Simulation summary

Pca2₁ Hf0.75Zr0.25O2 with 6.25% Si on the cation sites, fully relaxed, one Hf23Zr7Si2O64 SQS, uniform switching through the tetragonal P4_2/nmc structure by r2SCAN+rVV10 (remark: the tetragonal structure is distorted) → transition-state cell volume normalised by the number of cation sites 33.39 Å3, calculated electronic band gap (at the transition state) 4.82 eV
parallel bilayer GaSe with AbbA BccB stacking, biaxially strained by +2%, stacking written from the bottom layer up, anion sites capitalized by rev-vdW-DF2 with spin-orbit coupling (remark: not checked against measurements) → valence band maximum with respect to the top-side vacuum level, at 0.18 of the Γ→K distance -5.594 eV, projected weight of the highest-energy valence band state on layer 1 from the bottom 49 %, projected weight of the highest-energy valence band state on layer 2 from the bottom 51 %, CBM at Γ vs. vacuum (top surface) -4.647 eV, layer-resolved CBM weight (layer 1, numbered bottom to top) 49 %, layer-resolved CBM weight (layer 2, numbered bottom to top) 51 %
bare bixbyite Y2O3(111), reaction Y* + 3 HCl(g) + 2 CH3CN(g) → Y vacancy holding 3 H + YCl3(CH3CN)2(g) at a top Y atom (originally bonded to 5 O), 1.94 nm² cell by ωB97M-V//r2SCAN+rVV10 (remark: not checked against measurements) → total reaction energy per atom removed -2.32 eV
YAl3N4 (Cm), substitutional Pt impurity at the Al site, atomically ordered alloy, substitution at the 2a Wyckoff site, 4 neighbouring N atoms, average site–N distance 1.95 Å by G0W0@r2SCAN + r2SCAN relaxation energies (remark: spin-orbit coupling matters here, and is left out; less sure for a partly filled d or f shell; an unsure finite-size correction; the host's gap may be too narrow; not converged with the cell's size; not checked against measurements) → (+3/+2) thermodynamic transition level above the valence band edge 0.55 eV
the aqueous cleavage of the Al-Sb bond of Al(OH)2(H2O)-SbH2 (a cluster model of AlSb) by HCl, 3 further explicit waters, etchant at 1 mol/L, its parts already together, a path on which the metal first binds the new group by ωB97M-V/C-PCM//B3LYP-D4 (remark: this method missed its lab check; includes the metal's uptake of water; the metal may hold too few waters) → ΔG(separated reactants → reactant complex) at 25 °C -42.5 kJ/mol, G(TS2) − G(separated reactants) for the Al–Sb bond-breaking step at 25 °C -11.5 kJ/mol, Gibbs energy of the second intermediate relative to the separated reactants (with the bond broken and a new group other than water on the metal, 25 °C) -38.6 kJ/mol, Gibbs free energy of TS3 (H transfer) relative to the separated reactants at 25 °C -30.9 kJ/mol
scission of the Si-N bond of SiF3-N(SiH3)2 (a Si3N4 model cluster) by OH⁻ in aqueous solution, microsolvated by 6 extra waters, 1 mol/L etchant, associative route by ωB97M-V/SMD//B3LYP-D4 (remark: this method missed its lab check; no saddle was found, so a constrained structure stands in for it) → G(TS1) − ΣG(isolated reactants) at 25 °C (Si–O bond formation and 2 H transfers) 32.4 kJ/mol
pristine (10-10) face of GaN, ordered monolayer of the sulfonic acid C8H18O3S (R-SO3H → RSO3* + H*, R = octyl, H* on a surface anion) by BEEF-vdW on rev-vdW-DF2 geometries (remark: this kind of calculation missed its lab check) → surface density that minimises the energy per adsorbed molecule (2.43, 3.04 and 4.06 compared) 3.04 molecules/nm²
homogeneous gas reaction in which IrH(PF3)3 oxidatively adds Si2H6 to afford IrH(SiH3)2(PF3)3 by PBE0-D3(BJ)//ωB97X-D3(BJ) (remark: the same calculation in ωB97M-V missed its lab check on activation energies) → activation enthalpy ΔH‡ at 298 K for the singlet pathway from isolated reactants -11.2 kJ/mol
zinc-blende-type Al0.75Sc0.25N alloyed with Ca and Zr at cation fractions of 8.33% and 8.33%, respectively, cell and ions relaxed to zero stress, single Al28Sc12Zr4Ca4N48 SQS cell by GGA-PBEsol (remark: not checked against measurements) → E − Ewz 118.2 meV per formula unit
N impurity in a Σ5(001) twist boundary of FCC Rh, 1.38 at/nm² of solute by RPBE (remark: the same calculation in r2SCAN missed its lab check) → energy change on moving the solute from its most stable bulk Rh site to the most stable segregation site (negative if bound) -0.93 eV
CdTe, Ti at an interstitial site by r2SCAN+rVV10 with HSE06 band edges (remark: a lower state may be missing; spin-orbit coupling matters here, and is left out; less sure for a partly filled d or f shell) → (+2/+1) thermodynamic transition level above the valence band edge 1.00 eV, (+2/+1) thermodynamic transition level below the conduction band edge 0.58 eV
amorphous 2:1:3 indium-gallium-zinc oxide, metal with a share of the trapped electrons at interstitial H (charge -1; with two electrons trapped on metals) by r²SCAN (remark: such values missed their lab check, which had only other elements; a learned potential made the glass; some sites may ionize in a larger cell; some sites aren't minima in HSE06; most sites include a lasting rearrangement of the glass; most sites are probably less stable than at charge +1) → mean abs(C_Q) of ¹¹⁵In bonded to 5 O (7 sites) 309 MHz
an extra Zr atom in amorphous Ru50Zr50, relaxed from the largest voids, mean over sites by PBEsol on r2SCAN geometries (remark: not checked against measurements; a learned potential made the glass; other atoms move most in some hops) → saddle-point energy of the lowest-barrier hop relative to bulk Zr 1.14 eV
a-SiO2 surface at a coverage of 4.1 OH/nm², band of the scissor of CH2 bonded to C and Si (one mode per cell) at the reacting site after the step O-H* + O-Si(nPr)Cl2* → (O)2Si(nPr)Cl* + HCl (earlier: Si(nPr)Cl3 binds at O-H and loses Cl as HCl), slab model with a cell area of 1.5 nm² by GGA-PBEsol (remark: not checked against measurements; one small patch, and a learned potential made the glass; the product may have lower forms; rough, from few k-points) → integrated IR absorption intensity per cell, summed over both in-plane polarisations 0.5 km/mol
indium- and phosphorus-doped TiO2 anatase (1 In and 1 P in place of titanium in 16 formula units), lowest-energy configuration found, zero stress, SG Pm, ideal anatase axes a ≤ b, single-domain, 0 K, strain held fixed by r2SCAN+rVV10 with PBEsol's Born charges and ε∞ (remark: this method missed its lab check; the cell is polar, so this may be a frozen ferroelectric's response) → differential permittivity along a averaged over fields from −1 to +1 MV/cm 63.8, induced polarization along the a axis at E = 1 MV/cm 5.56 μC/cm2, stored energy density at 1 MV/cm along a 2.49 J/cm³
bare ruthenium (0001) substrate, band of the antisymmetric C-H stretch of CH3 bonded to Pt (6 modes per cell) at the reacting site after the step Pt(MeCp)Me3 → C9H15Pt* + H* (Pt(MeCp)Me3 dissociates at a C-H bond of the ring's methyl), slab model with a cell area of 1.0 nm² by r2SCAN+rVV10 (remark: such values missed their lab check in r2SCAN+rVV10; the product may have lower forms) → minimum harmonic wavenumber among the band's modes 3102 cm^-1, maximum harmonic wavenumber among the band's modes 3122 cm^-1
amorphous In-Ga-Zn oxide (In:Ga:Zn = 2:1:2), O atom (bonded to 3 In at 2.10 to 2.15 Å), defect-free, quenched sample 6 by r2SCAN with semicore states (remark: such values missed their lab check; a learned potential made the glass) → ¹⁷O QCC (C_Q) 2.96 MHz
zinc blende GaN doped with 4.17% Fe on the cation sites, cell and ions relaxed to zero stress, single Ga46Fe2N48 SQS cell by r2SCAN+rVV10 (remark: not checked against measurements) → E − Ewz 13.4 meV per formula unit
W segregated to the coincidence interface between Ir(111) and TiN(001), 1.02 nm² of interface per solute atom, surface cell ratio 16:11, relative rotation 4.3°, residual TiN strain 3.6% / 0.3% by r²SCAN (remark: not checked against measurements; an idealized interface, with no sites tried inside the TiN) → minimum segregation energy over all sites, relative to a substitutional site in bulk Ir (negative if bound) -0.14 eV
monoclinic Ga2O3, F–Li complex (F(O)–Li(Ga)), charge +1, spin 1, on the Ga site with 4 O at a mean 1.84 Å and the O site with 3 Ga at a mean 1.91 Å, about Cs symmetry by DD-PBE0 on HSE06 geometries → sum of F atomic spin populations 0.00 electrons, sum of Ga atomic spin populations -0.04 electrons, sum of Li atomic spin populations -0.01 electrons, sum of O atomic spin populations 2.04 electrons
F diffusion along the coincidence interface of Rh(111) with bcc Ta(110), coincidence lattice with 6:5 surface cells, θ = 19.5°, ε(Ta) = -0.4%, -2.4% by RPBE (remark: the same calculation in r2SCAN missed its lab check; an idealized interface; metastable, as the host can rebuild around the defect) → energy of substitutional F paired with an Rh-site vacancy, relative to the lowest-energy F state there 0.59 eV
c-BN:Be (F-43m) with Be_B on 3.12% of B sites, 2.7×10²¹ cm⁻³, neutral dopants in a periodic supercell, undoped r2SCAN lattice parameters, without SOC by LAK on r2SCAN geometries (remark: not checked against measurements) → rigid-band EV − EF of the undoped host at the same hole density 0.327 eV, density of states at EF with the host bands unperturbed and EF shifted to give the same hole concentration 1.2e+22 per eV per cm³
the reaction Si3H8* → SiH3SiH2* + SiH3* on Si-terminated tetragonal MoSi2(112) precovered with 3.6 (Cp) per nm², 1.65 nm² cell by harmonic transition-state theory on optB88-vdW//rev-vdW-DF2 (remark: the same calculation in rev-vdW-DF2 missed its lab check on clean surfaces' barriers; the layer rearranges into a higher form than its reference, and a lower one may exist; the barrier may be too high, as the path starts above the reactants' lowest state; the search may have missed a lower arrangement of the layer) → common logarithm of the rate constant of the back reaction in s⁻¹ per site, at 300 °C and unit coverages 0.7
PF3 adsorbed on Al-terminated NiAl(100) by detailed balance with unit sticking on RPBE//rev-vdW-DF2 (remark: the same calculation in rev-vdW-DF2 missed its lab check on binding energies) → common logarithm of the desorption rate coefficient k_des in s⁻¹ at 200 °C -0.4, common logarithm of the desorption rate coefficient k_des in s⁻¹ at 300 °C 2.4, common logarithm of the desorption rate coefficient k_des in s⁻¹ at 400 °C 4.4